DFT results

HISS gives Nb replacing Ta (site 3 of 3) in Ta6VC7 [#166] (with 16.7% niobium) a density of states within about 0.4 eV of the Fermi level of 0.279 states/eV per atom.
PBEsol+DMFT predicts that Mn5B3 [#69] has a largest lasting moment of a d shell in the paramagnet of 0.896 μB and a largest instantaneous moment of a d shell of 2.122 μB.
r2SCAN predicts that Mn replacing Fe (site 2 of 2) in Fe4CoNi15 [#123] (with 25% manganese) has a lattice constant a of 3.510 Å, a mean distance from the doped site to its 12 nearest neighbours of 2.510 Å and a change in volume per atom of 0.657 %.
PET-MAD-S 1.6 (machine-learned potential) gives a 2D form of TaMoS2Se2 [#10] (1 monolayer) (remark: doubtful: it includes the strain energy of another functional's geometry) a formation energy of -0.96 eV/atom.
WC predicts that Ga replacing B in Mg2CrRh5B2 [#127] (1 of 8 replaced) (remark: not the ground state; doubtful: it includes the strain energy of another functional's geometry) has a substitution energy of 1.70 eV.
r2SCAN+SOC gives a (110)-oriented V4Pt5Au surface [#123] (5.7-Å-thick slab) a work function of 4.93 eV.
r2SCAN gives a neutral Al-on-Ti antisite defect (site 1 of 2) in Ti2AlC [#160] (simulation box of 64 atoms) a density of states within about 0.4 eV of the Fermi level of 0.400 states/eV per atom.
r2SCAN+D3(BJ) gives a neutral Ta-on-W antisite (site 3 of 3) in Ta2W3MoN6 [Cm] (36-atom cell) a density of states within about 0.4 eV of the Fermi level of 0.434 states/eV per atom.